Computed values

| formula | symmetry | theory | calculated electronic band gap Eg with SOC included [eV] |
|---|---|---|---|
| Mg5InAl9Te20 | I-4 | hybrid DFT (HSE06) | 2.43 |